Calculated properties

compound, case, functional, remark, result
polar orthorhombic (Pca21) HfO2 with Mg on 3.12% of the cation sites and compensating vacancies on 1.56% of the O sites, "(111) film, in-plane biaxial strain +3%, a single quasi-random Hf31MgO63 configuration", r²SCAN+rVV10, -, mean Born effective charge of Mg 2.27 e; mean Born effective charge of Hf 5.16 e; mean Born effective charge of O -2.58 e
tetragonal (P42/nmc) ZrO2:Mg with Mg at a cation-site fraction of 3.12% and compensating V_O at an O-site fraction of 1.56%, "epitaxial constraint: polar phase (111), biaxial strain +3%, orientation of lowest energy for this phase, 1 SQS, Zr31MgO63", r²SCAN+rVV10, "the tetragonal cell is distorted, and is tetragonal only on average", mean Born effective charge of Mg 2.23 e; mean Born effective charge of Zr 5.33 e; mean Born effective charge of O -2.66 e
tetragonal (P42/nmc) Hf0.5Zr0.5O2:Mg with Mg at a cation-site fraction of 3.12% and compensating V_O at an O-site fraction of 1.56%, "epitaxial constraint: polar phase (111), biaxial strain +1%, orientation of lowest energy for this phase, 1 SQS, Zr16Hf15MgO63", r²SCAN+rVV10, "the tetragonal cell is distorted, and is tetragonal only on average", mean Born effective charge of Mg 2.28 e; mean Born effective charge of Hf 5.23 e; mean Born effective charge of Zr 5.33 e; mean Born effective charge of O -2.64 e